Calculations on an F atom (in F4W; bonded to W; one of 4 alike) of the adsorbed product of the step WF5* → WF4* + F* (earlier: WF6 dissociates at its bond to F) on clean Ir(111) surface (at a coverage of 0.98/nm²) with r2SCAN on r2SCAN+rVV10 geometries (remark: the product may have lower forms) yield a Bader charge of F (ground state) of -0.61 e, a Bader charge of F (with the core hole, counting its charge) of 0.02 e, an adsorbate's gain of Bader electrons with the core hole (which overstates the charge transfer) of 0.70 and a range of the initial-state F 1s shifts over the like atoms (highest less lowest) of 0.11 eV. Calculations on Sb on N's site at the coherent twin boundary on (111) in BN (F-43m) (a rotation twin, charge 0) with PBEsol on r2SCAN geometries (remark: not checked against measurements) yield a segregation energy (on the site nearest the fault plane, negative if bound) of -0.308 eV. With r2SCAN on r2SCAN+rVV10 geometries, we obtain for reacted MoOCl4 (split into Cl3MoO (on Cu) and Cl (on Cu)) on clean Cu(111) surface (at a coverage of 1.14/nm²) (remark: other products may be lower) a work function with the adsorbate of 5.62 eV. Calculations on gaseous Si(NMe2)2(OH) (name: bis(dimethylamido)(hydroxo)silicon) with r2SCAN-D4//ωB97X-D3(BJ) (remark: not checked against measurements) yield a vertical ionization energy of 6.82 eV, an adiabatic ionization energy of 5.53 eV, a vertical electron affinity of 0.19 eV, an adiabatic electron affinity of 0.91 eV and an anion vertical detachment energy of 1.69 eV. Calculations on the gas-phase dissociation ZnMeF⁺ → ZnF⁺ + CH3 with ωB97M-V//ωB97X-D3(BJ) (remark: not checked against measurements) yield a dissociation energy at 0 K of 1.98 eV. With r2SCAN ΔSCF on r2SCAN+rVV10 geometries, we obtain for a surface Hf atom (bonded to 6 O, and to N of the adsorbate; 1.4 Å below the adsorbate-free surface's top heavy atom) beside intact adsorbed HfCp(NMe2)3 on amorphous HfO2 with 6.7 OH per nm² (coverage 0.84 per nm²) (remark: its lab check passed, but had no case like this; one small patch, and a learned potential made the glass; at best metastable, as a reacted form is lower; a bond of the surface opens; less sure for a transition metal in a compound) a core-level Hf 4f7/2 binding-energy shift (relative to the substrate's own line) of 0.50 eV, an initial-state part of the Hf 4f7/2 shift (relative to the substrate's own line) of 0.41 eV and a final-state (screening) part of the Hf 4f7/2 shift (relative to the substrate's own line) of 0.09 eV. With PBEsol ΔSCF on r2SCAN+rVV10 geometries, we obtain for an O atom (bonded to 3 Co of the surface; one of 3 alike) of reacted O3 (split into 3 × O (on Co)) on bare Co(0001) (coverage 1.19 per nm²) (remark: other products may be lower) a core-level O 1s binding energy (from the Fermi level, calibrated to one measured line) of 529.73 eV. Calculations on an adlayer of N(CH3)2 on Si-terminated hexagonal MoSi2(10-11) (1.07 nm² cell) with RPBE//rev-vdW-DF2 (remark: not checked against measurements; the surface itself rearranges) yield a mean formation energy per adsorbate (3.7 per nm², against CH4(g), NH3(g) and H2(g)) of 2.37 eV, a mean formation energy per adsorbate (4.7 per nm², against CH4(g), NH3(g) and H2(g)) of 2.49 eV, a mean formation energy per adsorbate (5.6 per nm², against CH4(g), NH3(g) and H2(g)) of 2.81 eV and a mean formation energy per adsorbate (6.6 per nm², against CH4(g), NH3(g) and H2(g)) of 3.33 eV. Calculations on a Si dangling bond (backed by three Si, a model of the Pb1 centre) near the interface of Si4O5N2/Si(001) (1.0 Å into the Si from interface 2, total charge -1, reaction: Si-H + H in a bond of the channel → bare Si + H2) with r2SCAN + transition-state theory with a kT/h prefactor (remark: one path at one site in one model; the bonds that change differ from those named; the same calculation in HSE06 missed its lab check) yield a log10 of the zero-point-corrected forward rate per second (at 125 °C) of -2.1, a log10 of the zero-point-corrected forward rate per second (at 400 °C) of 4.2, a log10 of the zero-point-corrected reverse rate per second (at 125 °C) of 8.3 and a log10 of the zero-point-corrected reverse rate per second (at 400 °C) of 10.4. With r2SCAN-D4//ωB97X-D3(BJ), we obtain for the gas-phase dissociative electron attachment e⁻ + SnH3(OiPr) → SnH2(OiPr)⁻ + H (remark: not checked against measurements) a thermochemical threshold energy at 0 K of 0.85 eV. Calculations on the reaction Mo(cht)(CO)3 → Mo(cht)(CO)2* + CO (Mo(cht)(CO)3 = tricarbonyl(cycloheptatriene)molybdenum) at a full inhibitor layer of (dimethylamino)trimethylsilane (bound by SiMe3(NMe2) + H* → SiC3H9* + C2H7N; 2.8 per nm²) on amorphous SiO2 with 4.1 OH per nm² (1.45 nm² cell) with ωB97M-V//r2SCAN+rVV10 (remark: not checked against measurements; a spectator ligand has slipped on or left its metal; from a constrained structure, not a true saddle; one patch of a glass that a learned potential made; the slab has a lower form) yield a transition-state energy (relative to the separated reactants) of 2.09 eV, an activation barrier (from the adsorbed state) of 2.79 eV and a shift of the transition-state energy by the inhibitor (inhibited less uninhibited surface, each at its best site) of 1.74 eV. Calculations on the vacancy left by removing one Rh atom from the Rh/Si-terminated (101) surface of MnP-type RhSi (lowest-energy displacement pattern found for the top atoms in the termination's own unit cell) with RPBE (remark: not checked against measurements) yield an effective formation energy (against the bulk, stoichiometric crystal at 300 °C) of 1.03 eV. With B2GP-PLYP-D3(BJ)//ωB97X-D3(BJ), we obtain for gaseous IrOCl4⁻ (triplet, anion of: tetrachlorooxoiridium) (remark: the singlet is spin-contaminated, so the true gap is probably about twice this) an electronic energy of the singlet relative to the triplet of 0.24 eV. Calculations on an adlayer of CH3 on Al-terminated γ-TiAl(110) (1.37 nm² cell) with rev-vdW-DF2 (remark: the surface itself rearranges; at best metastable in rev-vdW-DF2) yield a work function (8.8 per nm²) of 4.75 eV, a mean Bader charge per adsorbate (8.8 per nm²) of -0.73 e, a work function (11.7 per nm²) of 4.53 eV, a mean Bader charge per adsorbate (11.7 per nm²) of -0.79 e, a work function (14.6 per nm²) of 4.01 eV and a mean Bader charge per adsorbate (14.6 per nm²) of -0.86 e. With detailed balance with unit sticking on rev-vdW-DF2, we obtain for CH3CH(CH3)NCCH2 on Si-terminated NiSi2(111) (remark: this method missed its lab check on binding energies) a log10 of the desorption rate constant in s⁻¹ (200 °C) of -3.7, a log10 of the desorption rate constant in s⁻¹ (300 °C) of 0.3 and a log10 of the desorption rate constant in s⁻¹ (400 °C) of 3.1. Calculations on an O atom (bonded to 1 In and 3 Zn; 3.98 Å from the defect) at an O vacancy holding two H (charge 0; as two H on metals; the missing O was bonded to 1 In and 2 Zn; nearest metals Zn at 2.2 Å, In at 2.2 Å, Zn at 2.4 Å, In at 2.9 Å and Zn at 3.2 Å) in amorphous indium gallium zinc oxide with an atomic ratio of In:Ga:Zn = 2:1:3 with LAK on r2SCAN geometries (remark: such values missed their lab check; a learned potential made the glass) yield a quadrupole coupling C_Q of ¹⁷O of 4.16 MHz. With DFT (r2SCAN), we obtain for the hop of a host Mo atom into an adjacent Mo vacancy in Al8Mo3 (C2/m) (Mo(2a) → Mo(4i) jump, distance 3.68 Å, fractional displacement (0.09, 0, -0.34), cell angle β = 101°) (remark: not checked against measurements; another atom leaves its site on the way) an energy barrier of 7.56 eV and an energy barrier of the reverse jump of 7.85 eV. Calculations on Zn in place of one Si atom 4.2 Å below the Si-terminated TaSi2(10-12) surface with RPBE on rescaled rev-vdW-DF2 geometries (remark: the same calculation in rev-vdW-DF2 missed its lab check on pure metals) yield a substitution energy (Zn taken from solid Zn, Si returned to solid Si) of 1.05 eV. With HSE06 on r2SCAN+rVV10 geometries, we obtain for o-ZrO2 (Pca2₁, polar) ((111) film, +2% biaxial strain, lowest-barrier unconstrained switching path found, 32 f.u.) a theoretical band gap (at the transition state) of 5.80 eV. With dielectric-dependent range-separated hybrid r2SCAN, we obtain for substitutional Ta at the W site in a freestanding 2H-WSe2 monolayer under a tensile biaxial strain of 2% (remark: a charge is only barely stable) a most stable charge with Fermi level in mid gap of -1 e, a highest stable charge of 1 e and a lowest stable charge of -1 e. With r2SCAN+rVV10, we obtain for a C atom (in C4H10In; bonded to 3 H and C; one of 2 alike) of reacted InEt3 (split into C4H10In (on O) and C2H5 (on In)) on pristine surface of amorphous InGaZnO4 (at a coverage of 0.86/nm²) (remark: one small patch, and a learned potential made the glass; other products may be lower) a bond length C-H of 1.09 Å, a bond length C-C of 1.52 Å and a height above the adsorbate-free surface's top heavy atom of 2.9 Å. With PBEsol on rescaled r2SCAN geometries, we obtain for a freestanding 0.78 nm (111) film of AlIr (Pm-3m) (9 atomic planes, both outermost planes Al, [1-21] transport at 300 K) (remark: not checked against measurements) a ballistic conductance per width (Fermi level shifted by -0.2 eV) of 6.72 G₀/nm, a ballistic conductance per width (Fermi level shifted by -0.1 eV) of 6.50 G₀/nm, a ballistic conductance per width (Fermi level shifted by +0.1 eV) of 5.81 G₀/nm and a ballistic conductance per width (Fermi level shifted by +0.2 eV) of 5.99 G₀/nm. With HSE06 on r2SCAN geometries, we obtain for an O atom (bonded to 2 Ga; to 3 Ga without the defect; 2.88 Å from the defect) at an O vacancy holding one H (charge -1; as H on metal; the missing O was bonded to 3 Ga; nearest metals Ga at 1.6 Å, Ga at 1.9 Å, Ga at 2.4 Å, Ga at 3.2 Å and Ga at 3.5 Å) in amorphous Ga2O3 (a-Ga2O3) (remark: such values missed their lab check; a learned potential made the glass; metals trap two of the electrons, and in HSE06 such forms are almost never as stable as charge +1) a quadrupole coupling C_Q of ¹⁷O of 5.91 MHz. With DFT-PBEsol, we obtain for the aluminum vacancy at the aluminum/lutetium-terminated (100) face of Al3Lu in the L12 structure (unreconstructed surface, lowest-energy termination) (remark: the same calculation in r2SCAN missed its lab check on pure metals' adatoms) a migration barrier of 2.49 eV and an activation energy of diffusion, formation plus migration (stoichiometric crystal at 300 °C) of 3.68 eV. Calculations on an O atom (bonded to 4 In; 3.95 Å from the defect) at an O vacancy holding one H (charge +1; as H on metal; the missing O was bonded to 1 In, 1 Ga and 2 Zn; nearest metals Ga at 1.7 Å, Zn at 2.1 Å, In at 2.5 Å, Zn at 2.8 Å and Zn at 3.5 Å) in amorphous indium gallium zinc oxide with an atomic ratio of In:Ga:Zn = 4:2:3 with DFT (r2SCAN) (remark: not checked against measurements; a learned potential made the glass; without the cell's charged background, about 0.2 eV higher per unit of positive charge; with the core hole its sign may differ) yield an initial-state O 1s binding-energy shift (relative to its element's mean in the defect-free film) of -0.48 eV and an initial-state O 1s binding-energy shift (relative to the same atom without the defect) of -0.01 eV. Calculations on oxygen interstitial defect in a-Ga-Zn-O, Ga/Zn = 5/1 (where at net charge 0 the defect is a peroxide dumbbell, its two O ends bound to Ga at 2.06/2.07 Å and 1.93/2.06 Å respectively) with HSE06 (relaxed in HSE06) (remark: a learned potential made the glass; not checked against measurements, and a related check on crystals missed; one site in one model) yield an effective correlation energy U of -1.18 eV. With r2SCAN on r2SCAN+rVV10 geometries, we obtain for Mg_Ga–O_N pair at the 180° (10-10) domain wall in wurtzite GaN (zigzag inversion domain boundary (IDB*), charge state q = 0, defect at fractional coordinates (0.333, 0.667, 0) and (0.333, 0.667, -0.5) of the non-polar parent cell, one defect per 99 Å² of wall, planar wall motion) (remark: not checked against measurements) a barrier for the wall to step through the defect (easier direction) of 3.230 eV, a barrier for the wall to step through the defect (harder direction) of 3.254 eV, a highest overall climb for the wall to pass the defect (easier direction) of 3.512 eV, a highest overall climb for the wall to pass the defect (harder direction) of 3.895 eV and a barrier for the same area of wall without the defect of 3.418 eV. With LAK on r2SCAN geometries, we obtain for an O atom (bonded to 2 In and 1 Ga; 2.92 Å from the defect) at interstitial H (charge +1; as a hydroxyl; nearest metals Ga at 2.3 Å, In at 2.5 Å, Ga at 2.7 Å, Ga at 2.8 Å and In at 3.1 Å) in amorphous In-Ga-O with In:Ga = 1:2 (remark: such values missed their lab check; a learned potential made the glass) a quadrupole coupling C_Q of ¹⁷O of 4.84 MHz. Calculations on the reaction [C4H7O]* + Ru(PhEt)(Et-chd) → [C4H7O]Ru(PhEt)* + Et-chd (Ru(PhEt)(Et-chd) = (1-ethyl-1,4-cyclohexadiene)(ethylbenzene)ruthenium) at a full inhibitor layer of butanal (bound by butanal → C4H7O* + ½ H2; 3.8 per nm²), less one molecule per cell, on clean Ru(0001) surface (A = 1.57 nm², P = 10 Pa) with transition-state theory on optB88-vdW//r2SCAN+rVV10 (remark: not checked against measurements; from a constrained structure, not a true saddle; with estimated vibrations) yield a Arrhenius activation energy of the reaction from the adsorbed state (250 °C) of 1.53 eV, a log10 of the rate constant of the reaction from the adsorbed state in s⁻¹ (250 °C) of 0.3 and a log10 of the reaction probability per collision (250 °C) of -9.3. With r2SCAN-D4/SMD//B3LYP-D4 with no outer waters, we obtain for the aqueous conversion of [Pb(C5H7O2)(H2O)3]⁺ (roughly square pyramidal, singlet, ligand bound by 2 carbonyl O) to [Pb(C5H7O2)(H2O)2]⁺ (seesaw, singlet, ligand bound by 2 carbonyl O) (balanced by liquid water; ligand, in any protonation state: acetylacetonate) (remark: not checked against measurements) a standard Gibbs energy change at 25 °C of -4.0 kJ/mol. With hybrid DFT (HSE06), we obtain for an oxygen–aluminum divacancy in rhombohedral lanthanum aluminium oxide (ground-state configuration in each charge state) (remark: rough, as the host's stress is far from linear; not checked against measurements) a relaxation volume (charge -3, Fermi level at the valence band top) of 7.1 Å³, a relaxation volume (charge -3, Fermi level at the conduction band bottom) of 11.5 Å³, a slope of the formation energy with tensile biaxial strain in the (001) plane (charge -3, Fermi level at the valence band top) of -112 meV/%, a slope of the formation energy with tensile strain under uniaxial stress along [100] (charge -3, Fermi level at the valence band top, minimum over orientations) of -95 meV/% and a slope of the formation energy with tensile strain under uniaxial stress along [100] (charge -3, Fermi level at the valence band top, maximum over orientations) of 12 meV/%. With transition-state theory on rev-vdW-DF2//r2SCAN+rVV10, we obtain for the reaction [C5H7O2]* + Ta(NMe2)5 → NMe2* + [C5H7O2]Ta(NMe2)4* (Ta(NMe2)5 = pentakis(dimethylamido)tantalum) at a full inhibitor layer of acetylacetone (enol) (bound by Hacac → C5H7O2* + ½ H2; 2.7 per nm²) on clean W(110) surface (A = 1.48 nm², P = 10 Pa) (remark: not checked against measurements; from a constrained structure, not a true saddle; the final products' energy is unknown; with estimated vibrations) a log10 of the net rate per site in s⁻¹, ignoring competing reactions (150 °C) of -64.3, a log10 of the net rate per site in s⁻¹, ignoring competing reactions (250 °C) of -53.2 and a log10 of the net rate per site in s⁻¹, ignoring competing reactions (350 °C) of -45.7.